crystal, symmetry, functional, volume [Å³ per atom]
ZrSrSb, No. 139, r2SCAN, 29.7